{"compound": "4H-SiC", "space_group": "P63mc", "system": "Os on Si's site, 4H polytype, charge -1, spin 1/2, on the hexagonal site of Si, about Cs symmetry, nucleus: C with 3 Si at 1.85 to 1.88 Å and 1 Os at 2.00 Å, 2.0 Å from the atom with the most spin, mean of 2 alike", "method": "r²SCAN on HSE06 geometries", "remark": "in a test radical the isotropic part was over 25% off the all-electron value", "isotropic ¹³C hyperfine coupling a [MHz]": -7.52, "axial ¹³C hyperfine coupling b (A∥ = a + 2b) [MHz]": 2.91}
{"compound": "C", "space_group": "#227", "system": "Pt substitutional, charge +1, spin 1/2, about C3v symmetry, nucleus: C with 4 C at 1.49 to 1.56 Å, 4.35 Å from the atom with the most spin, mean of 3 alike", "method": "DD-PBE0 on HSE06 geometries", "isotropic ¹³C hyperfine coupling a [MHz]": 8.61, "axial ¹³C hyperfine coupling b (A∥ = a + 2b) [MHz]": 1.76, "net spin on the atom (in its Voronoi cell) [electrons]": 0.018}